Computed values

A random solid solution of Ba1.125Sr1.875GeO (Pnma) was studied in r²SCAN+rVV10, where its E_form equals -1.59 eV per atom.